Simulation summary

Task: estimate the r2SCAN meta-GGA result for tetragonal ZnCN2 (I-42d, #122).
Answer: volumetric mass density 3.34 g/cm3, E_hull (compound itself excluded from the hull) -132 meV per atom and E_coh 4.80 eV per atom

Q: What does r2SCAN meta-GGA give for triclinic RuNiKF6 (P1, #1)?
A: The volumetric mass density is 3.73 g/cm3, the E_hull (compound itself excluded from the hull) is 59 meV per atom and the E_coh is 4.17 eV per atom.

Q: What does PBE+U give for orthorhombic LaFeO3 (Pnma)?
A: The volumetric mass density is 6.43 g/cm3.
Experimentally, it has a density of 6.705 g/cm³ (orthorhombic perovskite, Pbnm, powder, XRD Rietveld refinement).

Q: What does r2SCAN meta-GGA give for tetragonal Al4Pt15Mn (P4/mmm, #123)?
A: The volumetric mass density is 17.37 g/cm3, the E_hull (compound itself excluded from the hull) is 17 meV per atom, the E_coh is 5.82 eV per atom and the N(EF) is 0.73 per eV per atom.